1T-ZrS2 (P-3m1)
functional: LDA
V/N: 20.9 Å3/atom

Ti3Pt2Ni (P21/m)
functional: r2SCAN
remark: doubtful: it relaxed to a cell whose proportions differ from the given one's by over 8%
V/N: 15.2 Å3/atom

tetragonal PdRuLaSi2 (I-4m2)
functional: PET-MAD-S 1.6 (machine-learned potential)
V/N: 17.9 Å3/atom

rhombohedral Al7Ta6 (R-3m)
functional: EAM (force field)
V/N: 17.5 Å3/atom

tetragonal Ni4Ti (I4/m)
functional: SevenNet-l3i5 (machine-learned potential)
V/N: 11.5 Å3/atom

orthorhombic Li2K4AsSb (Amm2)
functional: PET-OMat-S (machine-learned potential)
V/N: 33.7 Å3/atom

tetragonal Hf5C4N (I4/m)
functional: PET-OMat-S (machine-learned potential)
V/N: 12.4 Å3/atom

tetragonal CdBaCs2As2 (P-4m2)
functional: r2SCAN
V/N: 38.3 Å3/atom